DFT results

crystal	space group	system	theory	result
ordered Sr0.5Ca0.5AgAs	P-3m1	-	GGA-PBEsol	polycrystalline shear modulus in the Voigt-Reuss-Hill approximation 33.94 GPa; polycrystalline Young's modulus (Hill) 85.47 GPa; stiffness matrix element C11 140.1 GPa; stiffness matrix element C12 60.25 GPa; stiffness matrix element C13 28.50 GPa; stiffness matrix element C33 67.06 GPa
PtPdNiGa	Pmmm	-	PET-OMat-S (machine-learned potential)	polycrystalline shear modulus in the Voigt-Reuss-Hill approximation 62.35 GPa; polycrystalline Young's modulus (Hill) 167.7 GPa; ν_H 0.345; polycrystalline P-wave velocity 4.536 km s⁻¹; aggregate shear-wave velocity V_S 2.209 km s⁻¹; elastic-constant Debye temperature T_D 306.8 K
CsKAu2Cl8	P-1	2 + 2 superlattice	PET-OMAD-S+D3(BJ) (machine-learned potential)	polycrystalline shear modulus in the Voigt-Reuss-Hill approximation 5.16 GPa; polycrystalline Young's modulus (Hill) 13.86 GPa; ν_H 0.342; polycrystalline P-wave velocity 2.221 km s⁻¹; aggregate shear-wave velocity V_S 1.087 km s⁻¹; elastic-constant Debye temperature T_D 121.3 K
LaAlTeSe	Pm	3 + 3 superlattice	PET-OMAD-S (machine-learned potential)	polycrystalline shear modulus in the Voigt-Reuss-Hill approximation 27.68 GPa; polycrystalline Young's modulus (Hill) 70.47 GPa; ν_H 0.273; polycrystalline P-wave velocity 3.894 km s⁻¹; aggregate shear-wave velocity V_S 2.177 km s⁻¹; elastic-constant Debye temperature T_D 242.1 K
SrIrRhB2	P2/c	2 + 2 superlattice	SevenNet-l3i5 (machine-learned potential)	polycrystalline shear modulus in the Voigt-Reuss-Hill approximation 34.76 GPa; polycrystalline Young's modulus (Hill) 96.57 GPa; ν_H 0.389; polycrystalline P-wave velocity 4.714 km s⁻¹; aggregate shear-wave velocity V_S 2.007 km s⁻¹; elastic-constant Debye temperature T_D 270.5 K
ordered Nb2Se1.5S1.5	Pm	1 + 1 superlattice	PET-MAD-S 1.6 (machine-learned potential)	polycrystalline shear modulus in the Voigt-Reuss-Hill approximation 39.34 GPa; polycrystalline Young's modulus (Hill) 100.6 GPa; maximum zone-centre phonon frequency ω_max of the modelled cell 397.3 cm-1; ν_H 0.279; polycrystalline P-wave velocity 4.633 km s⁻¹; aggregate shear-wave velocity V_S 2.564 km s⁻¹
Au2NiRhO4	R-3m	1 + 1 superlattice	PET-OMat-S (machine-learned potential)	polycrystalline shear modulus in the Voigt-Reuss-Hill approximation 41.57 GPa; polycrystalline Young's modulus (Hill) 114.1 GPa; stiffness matrix element C11 184.1 GPa; stiffness matrix element C12 104.7 GPa; stiffness matrix element C13 112.1 GPa; stiffness matrix element C33 387.3 GPa
silver gallium diselenide	P-4m2	-	GGA-PBEsol	polycrystalline shear modulus in the Voigt-Reuss-Hill approximation 18.28 GPa; polycrystalline Young's modulus (Hill) 49.79 GPa; stiffness matrix element C11 88.42 GPa; stiffness matrix element C12 34.01 GPa; stiffness matrix element C13 53.52 GPa; stiffness matrix element C33 86.03 GPa